DFT results

MnS2 (Pmn2_1) / r²SCAN+rVV10 shifted to the HSE06 gap / refractive index at 589 nm (along a) 3.82 / refractive index at 589 nm (along b) 4.50 / refractive index at 589 nm (along c) 3.63; vs observed: MnS2 (hauerite, Pa-3): refractive index = 2.58 (at 910 nm), refractive index = 2.69 (at 671 nm)
Ti4NbIr5 (P4/mmm) / DFT-r2SCAN / states at the Fermi level per eV per atom of its element (Ti 3d) 1.02 / states at the Fermi level per eV per atom of its element (Nb 4d) 0.63 / states at the Fermi level per eV per atom of its element (Ir 5d) 0.29
Au2Ba8Pd (C2/m) / DFT-r2SCAN / mean Bader charge (Ba) 0.72 e / mean Bader charge (Pd) -1.90 e / mean Bader charge (Au) -1.92 e
CoLa6NiSn2 (I4/mmm) / DFT-r2SCAN / wavelength (dip in reflectance) 610 nm / reflectance (dip in reflectance) 46 %